Simulation summary

GeSi2N4 [Cc], neutral Si-on-Ge antisite, 28-atom cell, from the pure elements
functional: PBEsol
formation energy: -2.44 eV

SnPtTeSSe2, neutral tin antisite on the tellurium site (Sn_Te) in a sheet, 36-atom cell, μ_i = μ_i(pure element)
functional: PET-OMat-S (machine-learned potential)
formation energy: 0.79 eV

NiCu3Al4 intermetallic [Pmmm, orthorhombic], neutral copper vacancy defect (Vac_Cu) (8-fold site), 32-atom cell, μ_i = μ_i(pure element)
functional: r2SCAN
remark: doubtful: it includes the strain energy of another functional's geometry
formation energy: 0.19 eV

titanium tantalum silicide (TiTaSi4) [Amm2, orthorhombic], neutral titanium vacancy defect (Vac_Ti), 30-atom cell, μ_i = μ_i(pure element)
functional: r2SCAN
formation energy: 2.03 eV

CdZnSi2O6 [R3], neutral Si interstitial, 40-atom cell, from the pure elements
functional: r2SCAN
remark: doubtful: it includes the strain energy of another functional's geometry
formation energy: 6.70 eV

ordered Ge0.5SiSn0.5C [I-4m2, tetragonal], neutral tin vacancy defect (Vac_Sn), 30-atom cell, μ_i = μ_i(pure element)
functional: r2SCAN
formation energy: 3.21 eV

hafnium tantalum nitride (HfTaN2) [P-6m2, hexagonal], neutral tantalum vacancy defect (Vac_Ta), 36-atom cell, μ_i = μ_i(pure element)
functional: PET-OMAD-S (machine-learned potential)
formation energy: 2.26 eV

RuB2 (ruthenium diboride) [Pmmn, orthorhombic], neutral carbon at an interstitial site (C_i), 24-atom supercell, B-rich conditions
functional: PBEsol
formation energy: 5.16 eV